Simulation summary

* monoclinic SnTaNbO6 (space group #9): r²SCAN average volume per atom 13.0 Å3/atom